Task: estimate the r²SCAN+rVV10 result for the tetragonal CoGa$_3$(001)/cubic CdS(110) interface (remark: this method failed a lab check: work of separation).
Answer: work of separation 1.21 J/m²

Task: estimate the r²SCAN+rVV10 result for the Mn5Si3-type Ti$_5$Si$_3$(0001)/hexagonal CrSb(0001) interface.
Answer: work of separation 3.68 J/m², shortest distance across 2.45 Å and contact potential -0.69 eV

Q: What does r²SCAN+rVV10 give for the orthorhombic NbB(111)/trigonal La$_2$O$_2$Se(0001) interface (remark: this method failed a lab check: work of separation)?
A: The work of separation is 1.92 J/m².

Q: What does r²SCAN+rVV10 give for the trigonal PtSe$_2$(0001)/tetragonal Mo$_5$Si$_3$(110) interface?
A: The work of separation is 1.63 J/m², the shortest distance across is 2.42 Å and the contact potential is 0.39 eV.

Q: What does r²SCAN+rVV10 give for the trigonal ThCu$_2$P$_2$(0001)/hexagonal Si$_3$N$_4$(0001) interface?
A: The work of separation is 1.85 J/m², the shortest distance across is 1.97 Å and the interface dipole is -1.26 eV.

Q: What does r²SCAN+rVV10 give for P63/mmc AuSn(10-11) on I4/mmm Ca4Bi2O(001) (remark: this method failed a lab check: work of separation)?
A: The work of separation is 1.07 J/m².

Q: What does r²SCAN+rVV10 give for the orthorhombic Zn$_2$SnO$_4$(101) [spinel (111)]/ilmenite-type CaSnO$_3$(01$\bar{1}$2) interface?
A: The work of separation is 1.66 J/m², the shortest distance across is 1.93 Å and the interface dipole is -0.13 eV.

Task: estimate the r²SCAN+rVV10 result for the trigonal Sb$_2$Te(0001)/monoclinic ScAl$_3$N$_4$(010) [wurtzite (11-20)] interface (remark: this method failed a lab check: work of separation).
Answer: work of separation 0.56 J/m²